Computed values

* HfNI (R-3m), sheet, 2 layers: PBE+D3(BJ) calculated band-gap energy 1.0 eV
* ordered In0.4Ga0.2Al0.4Sb (Cm), Sn-for-In substitution (Sn_In), site fraction 1/6: PET-OMAD-S (machine-learned potential) ΔE_sub 0.3 eV